DFT results

| compound | functional | remark | thermodynamic energy threshold E_thr at 0 K [eV] |
|---|---|---|---|
| gas-phase dissociative electron attachment e⁻ + In(allyl)3 → In(allyl)2 + allyl⁻ | r2SCAN-D4//ωB97X-D3(BJ) | not checked against measurements | 1.18 |
| gas-phase dissociative ionization e⁻ + BMe(OH2) → BMe + H2O⁺ + 2 e⁻ | B2GP-PLYP-D3(BJ)//ωB97X-D3(BJ) | not checked against measurements | 12.67 |
| gas-phase ion-pair formation e⁻ + GeMe3Br → GeMe2Br⁺ + CH3⁻ + e⁻ | B2GP-PLYP-D3(BJ)//ωB97X-D3(BJ) | not checked against measurements | 10.22 |
| gas-phase dissociative electron attachment e⁻ + GaH2(NMe2) → GaH2 + NMe2⁻ | r2SCAN-D4//ωB97X-D3(BJ) | not checked against measurements | 2.82 |